Simulation summary

amorphous In-Ga oxide (In:Ga = 1:5), O atom (bonded to 3 Ga; 3.79 Å from the defect) at an O vacancy (charge 0; the missing O was bonded to 3 Ga; nearest metals Ga at 1.5 Å, Ga at 1.8 Å, Ga at 2.1 Å, Ga at 3.2 Å and Ga at 3.5 Å) / r2SCAN meta-GGA (remark: such values missed their lab check; a learned potential made the glass) / ¹⁷O C_Q: 4.93 MHz / electric-field-gradient (EFG) asymmetry η: 0.39
gas-phase ion-pair formation e⁻ + WCl5(OiPr) → WCl4(OiPr)⁺ + Cl⁻ + e⁻ / B2GP-PLYP-D3(BJ)//ωB97X-D3(BJ) (remark: not checked against measurements) / 0 K thermochemical threshold energy: 6.61 eV